[HSE06-D3(BJ)//r2SCAN+rVV10] H-terminated Ge(111) (one H per surface Ge atom), etch step (*Ge)SiHF2 → *GeF + SiHF(g) (SiHF leaving), 1.25 nm² cell (remark: its k-points omit Γ, so the gap may be too wide): theoretical E_gap (thin slab, incl. surface states, before reaction) = 1.82 eV, HOMO level of the slab before the etch step (E_vac = 0) = -5.10 eV, E_LUMO (slab, before reaction, vs. vacuum) = -3.28 eV, theoretical E_LUMO − E_HOMO of the reacted thin slab (surface states counted, any gas product removed) = 1.81 eV, highest occupied orbital energy ε_HOMO of the slab relative to E_vac (post-step, any volatile product removed) = -5.17 eV, lowest unoccupied energy level of the slab relative to vacuum after the reaction step and removal of any gaseous product = -3.36 eV
[HSE06-D3(BJ)//r2SCAN+rVV10] Cl-covered Si0.5Ge0.5(100) surface (2×1, 1 Cl on each dimer atom), etch step (*Si)SiCl3 + HCl(g) → *SiH + SiCl4(g) (HCl breaking the last Si-Si back bond; once the site has reacted with 2 HCl), at the Si that starts bonded to Cl at 2.04, Cl at 2.04, Cl at 2.04 and Si at 2.38 Å, whose 2.38 Å bond breaks, 1.22 nm² cell (remark: includes the strain of a crowded layer; its k-points omit Γ, so the gap may be too wide; may include the relief of strain in an etched pit; one random arrangement of the alloy): theoretical E_LUMO − E_HOMO of the reacted thin slab (surface states counted, any gas product removed) = 2.08 eV, highest occupied orbital energy ε_HOMO of the slab relative to E_vac (post-step, any volatile product removed) = -6.58 eV, lowest unoccupied energy level of the slab relative to vacuum after the reaction step and removal of any gaseous product = -4.50 eV
[r2SCAN+rVV10] pristine (110) facet of rutile-phase GeO2, etch step NF3(g) → F (on 1 Ge) + NF2 (on 1 O) (NF3 breaking its N-F bond), 1.07 nm² cell (remark: sensitive to the slab's thickness): theoretical E_gap (thin slab, incl. surface states, before reaction) = 2.26 eV, theoretical electronic gap of the thin slab model at the TS geometry, counting surface states = 0.55 eV, theoretical bandgap of the thin slab with surface states in the adsorbed-product configuration = 2.31 eV
[r2SCAN+rVV10] Si(100)-(2×1), with one F on each dimer atom, etch step (*Si)2(*SiF)SiF + F2(g) → (*Si)(*SiF)SiF2 + *SiF (F2 breaking the Si-Si back bond; biaxially strained by -2%), 1.14 nm² cell (remark: its k-points omit Γ, so the gap may be too wide): theoretical E_gap (thin slab, incl. surface states, before reaction) = 1.41 eV, theoretical E_LUMO − E_HOMO of the reacted thin slab (surface states counted, any gas product removed) = 1.44 eV